Computed values

* Rh₆ZrY₅ [Immm, orthorhombic]: r2SCAN meta-GGA absorption of a small sphere in water (400 to 700 nm) 21 μm²/μm³, absorption of a small sphere in water (700 to 1350 nm) 6.4 μm²/μm³